First-principles data

At the DFT (PBEsol) level, monoclinic Cd2HgSSe2 (Cm, No. 8) shows a Debye temperature from elastic constants of 173.1 K.